First-principles data

Compound & Symmetry & System & Method & Remark & Result \\
\hline
Sn4GaAu5 & P1, No. 1 & arsenic-for-tin substitution (site 2 of 4), substituted fraction x = 1/12 & r2SCAN & - & lattice constant a 5.569 Å; lattice constant b 6.265 Å; lattice constant c 6.993 Å; mean distance from the doped site to its 7 nearest neighbours 2.924 Å; change in volume per atom -0.246 % \\
Cu2NiCo & R3m, No. 160 & (11-20)-oriented surface, 7.4 Å thick layer & LDA & doubtful: it includes the strain energy of another functional's geometry & surface energy 3.0 J/m2 \\